Simulation summary

adsorbed Ru cluster of 3 atoms on alpha-cristobalite SiO₂ (101) having 4.9 Si-CH₃ terminations per nm²; r2SCAN+rVV10 (remark: this method missed its lab check; reactions weren't searched for, so a lower one may exist); relative energy of the surface-bond-cleaving geometry versus the lowest-lying intact geometry: -0.55 eV